Simulation summary

CuInI₄(213) surface in I-4 / r2SCAN+rVV10 (remark: may be polar) / surface energy 0.27 J/m2
Sc3PdAl3Ge2 in P-62m, (21-30) surface / r2SCAN+rVV10 / surface energy 1.54 J/m2
Mg₁₅ZnSn₁₆P₃₂ in I-4 / r2SCANh / calculated band gap 2.21 eV
MnPt₇Sb₂ in I4/mmm / DFT (r2SCAN) (remark: the magnetic order is undecided) / net magnetic moment 0.43 μB/atom